With r²SCAN+SOC, we obtain for orthorhombic Au4MoRu4Ta3 (space group Imm2, orthorhombic) (remark: doubtful: it includes the strain energy of another functional's geometry) an energy of mixing ΔE_mix (reference states: TaRuAu and MoRuAu, both in space group I4mm) of 13.27 meV atom⁻¹.

With r²SCAN+SOC, we obtain for orthorhombic Au4Mo3Ru4Ta (space group Imm2, orthorhombic) (remark: doubtful: it includes the strain energy of another functional's geometry) an energy of mixing ΔE_mix (reference states: TaRuAu and MoRuAu, both in space group I4mm) of 6.071 meV atom⁻¹.